DFT results

formula, symmetry, case, theory, result
PdSrSi3(100) slab, I4mm, 4.3 Å film, DFT (PBEsol), workfunction 3.93 eV
Na3TeH, Pm-3m, -, vdW-DF2, computed largest eigenvalue gap in the neighborhood of the Fermi level 2.761 eV; computed highest occupied to lowest unoccupied eigenvalue gap 2.761 eV
Pt4CaSi2, P4_2/mnm, "neutral missing Pt atom (v_Pt), 28-atom cell", AM05, electronic DOS in a window of about ±0.4 eV centered on the Fermi energy 0.400 states/eV per atom
AgAuZrHf, P4mm, -, DFT (PBEsol), electronic DOS in a window of about ±0.4 eV centered on the Fermi energy 0.516 states/eV per atom